r²SCAN+rVV10 gives ZrO2 in the tetragonal P42/nmc structure with Al replacing 6.25% of the cations and H replacing 3.12% of the anions (fully relaxed, single Zr30Al2O62H2 SQS) an effective coordination number of aluminum of 4.0, a mean bond distance of Al to its bonded neighbours of 1.819 Å, an effective coordination number of zirconium of 6.5, a mean bond distance of Zr to its bonded neighbours of 2.141 Å, an effective coordination number of oxygen of 3.1 and a mean bond distance of O to its bonded neighbours of 2.113 Å.
ωB97M-V/SMD//B3LYP-D4 gives the second intermediate species formed when an aqueous HF2⁻ ion breaks the silicon–germanium bond of the SiGe model compound SiH2(GeH3)-GeH3 (2 further explicit waters, etchant at 1 mol/L, associative path; at this point: with the bond broken and a new group on the center) a q_IAO(central Si) of 0.93 e, a leaving-germanium IAO charge of -0.41 e and a new-bond Si–F Wiberg index of 0.57.